ZnGa₂ON₂ [No. 156] by r2SCAN -> calculated density 5.99 g/cm3, energy above the convex hull of competing phases 12 meV atom⁻¹, E_coh per atom 4.24 eV atom⁻¹
half-Heusler lanthanum platinum bismuthide [No. 216] by r2SCAN -> calculated density 10.80 g/cm3, E_coh per atom 5.13 eV atom⁻¹, density of states at the Fermi level 0.006 per eV per atom